Ba2LaO3, slab cut parallel to the (001) plane, ~12 Å thick, indexed on the ordered crystal's axes, outermost Ba replaced by Ca; LDA; work function Φ: 2.76 eV
ScAgGe (space group P-6m2), (11-20) facet, 10.8 Å thick; PBEsol; work function Φ: 4.36 eV